the gas-phase reaction YCp2Et → YCp2 + Et
functional: PBE0-D3(BJ)
initial-state Y-C bond length for the ligand that is lost: 2.356 Å
total Wiberg-Mayer bond order to the leaving ligand: 0.70
relaxed force constant of the bond that breaks: 144 N/m
Bader charge of the leaving ligand in the reactant: -0.62 e
electronic dissociation energy to unrelaxed fragments: 311 kJ/mol

gas-phase reaction YCp3(CO) → YCp3 + CO
functional: PBE0-D3(BJ)
initial-state Y-C bond length for the ligand that is lost: 2.477 Å
total Wiberg-Mayer bond order to the leaving ligand: 0.46
relaxed force constant of the bond that breaks: 70 N/m
Bader charge of the leaving ligand in the reactant: -0.09 e
electronic dissociation energy to unrelaxed fragments: 61 kJ/mol

gas-phase reaction Y(iBu)Cl2 → YCl2 + iBu
functional: PBE0-D3(BJ)
initial-state Y-C bond length for the ligand that is lost: 2.286 Å
total Wiberg-Mayer bond order to the leaving ligand: 0.77
relaxed force constant of the bond that breaks: 168 N/m
Bader charge of the leaving ligand in the reactant: -0.57 e
electronic dissociation energy to unrelaxed fragments: 319 kJ/mol

gas-phase reaction YCp2Ph → YCp2 + Ph
functional: PBE0-D3(BJ)
initial-state Y-C bond length for the ligand that is lost: 2.326 Å
total Wiberg-Mayer bond order to the leaving ligand: 0.68
relaxed force constant of the bond that breaks: 157 N/m
Bader charge of the leaving ligand in the reactant: -0.68 e
electronic dissociation energy to unrelaxed fragments: 359 kJ/mol